Zr2Nb2Au (space group I4/mmm) | r2SCAN | V_zz(Zr) 1.29 ×10²¹ V/m² | quadrupole asymmetry parameter for zirconium 0.00 | Zr quadrupolar coupling constant C_Q (absolute value) 5.47 MHz | max. NQR freq. (Zr) 1.64 MHz | V_zz(Nb) 6.16 ×10²¹ V/m² | quadrupole asymmetry parameter for niobium 0.00
FeCoSb6 (space group C2/m), Sb-121 Mossbauer data | r2SCAN | mean IS (vs. InSb) -0.67 mm/s
Ti4FeAl2O (space group P-3m1) | r2SCAN | bulk elastic modulus 135 GPa
NiCuAu6 (space group I4/mmm) | r2SCAN | real part of the relative permittivity at 633 nm -13 | imaginary part of the dielectric function at 633 nm 13
Ca2InSn (space group P4/mmm) | r2SCAN | mean Bader effective charge Q_B of Ca 1.32 e | mean Bader effective charge Q_B of In -1.20 e | mean Bader effective charge Q_B of Sn -1.44 e
Sc3Se4 (space group Cmmm) | r2SCAN | bulk elastic modulus 66 GPa
CsOsIrP2 (space group I-4m2) | r2SCAN | mean Bader effective charge Q_B of Cs 0.76 e | mean Bader effective charge Q_B of Os -0.02 e | mean Bader effective charge Q_B of Ir -0.36 e | mean Bader effective charge Q_B of P -0.19 e
Rb2NiMnSe4 (space group Fddd) | r²SCAN+rVV10 | V/N 28.3 Å^3/atom